Calculated properties

amorphous HfO2 with 6.7 F atoms/nm², C atom (bonded to 2 C and O) of intact adsorbed hexafluoroacetylacetone (enol), coverage = 0.84/nm2 by r2SCAN ΔSCF on r2SCAN+rVV10 geometries (remark: its lab check passed, but had no case like this; one small patch, and a learned potential made the glass; the surface is metastable, as it has a lower form; a bond of the surface opens) → binding energy Eb of the carbon 1s level with respect to the vacuum level of the surface without adsorbates (calibrated to one measured line) 292.76 eV
inward diffusion of O at the Al/Ir-terminated IrAl(110) surface, the most weakly bound atom of an adsorbed layer of 5.9 O atoms/nm² (3 per cell), with the others left on the surface, from its most stable site on the surface to that up to 2.15 Å deep by RPBE on rescaled rev-vdW-DF2 geometries (remark: not checked against measurements; the saddle leads to a state with another adatom moved) → overall activation energy (no ZPE) 2.78 eV
bare β-Si3N4(0001), reaction Ti(NMe2)4 → Ti(NMe2)3* + NMe2* (dissociative adsorption), 1.50 nm² cell by r2SCAN+rVV10 (remark: not checked against measurements) → energy of adsorption of the unreacted species (exothermic taken as negative) -5.94 eV, ΔE from the isolated reactants to the product at the lowest-energy site found -5.84 eV
single Nb adatom at a close-packed step of fcc Co(100) by transition-state theory on RPBE (remark: the same calculation in r2SCAN+rVV10 missed its lab check on barriers; the adatom is metastable, as it's lower once it enters or rearranges the surface) → Γ_hop per path for step descent at 25 °C 5e-08 s⁻¹, Γ_hop per path for step descent at 100 °C 0.00043 s⁻¹, Γ_hop per path for step descent at 250 °C 13 s⁻¹, Γ_hop per path for step descent at 400 °C 4100 s⁻¹
anatase cell of 16 TiO2 units with 1 Dy and 1 Ta occupying Ti positions, lowest-energy config. found, stress σ = 0, s.g. P1, ideal anatase axes a ≤ b by r2SCAN+rVV10 (remark: not checked against measurements) → length of lattice vector a 3.806 Å, length of lattice vector b 3.808 Å, cell parameter along the c axis 9.718 Å, cell volume per formula unit 35.21 Å3, maximum deviation of the cell angles from 90° 0.4 °
aqueous-phase Si–Si bond scission by water (aided by NH3) in the SiF3-SiH3 cluster model of Si, 3 additional explicit waters, etchant concentration 1 mol/L, associative mechanism, alternative to the lowest-energy path located by ωB97M-V/SMD//B3LYP-D4 (remark: this method missed its lab check) → effective activation Gibbs energy at 25 °C (maximum rise above the lowest preceding minimum, reactants included) 75.2 kJ/mol
MoN [Pnma], migration of the P interstitial, parallel to [001], the direction of highest diffusivity, in P2 gas at 1 bar, treated as a dilute solid solution with no compound phases, at equilibrium P replaces one N and pushes it off its site by PBEsol + harmonic transition-state theory on rescaled r2SCAN geometries and vibrations (remark: not checked against measurements; the defect's cell may have distorted, which slightly raises its energy; the small cell strains the interstitial, raising its energy; the small cell strains the saddle, raising its energy; one saddle of the network is mostly a move of host atoms, with an assumed prefactor; a lower path may have been missed; reaching this path from the most stable site may cost more) → log10 permeability in atoms/(m·s) at 100 °C -75.7, log10 permeability in atoms/(m·s) at 400 °C -34.2, log10 permeability in atoms/(m·s) at 800 °C -14.9
H_i defect in amorphous In-Hf oxide, cation ratio In:Hf = 5:1, mean over samples by hybrid DFT (HSE06) (remark: a learned potential made the glass; not checked against measurements; the RPA puts such levels lower in energy; some of its traps are shallow in r2SCAN, and may ionise in a larger cell) → Ec − E(+1/-1), lowest-energy site for each charge state -0.62 eV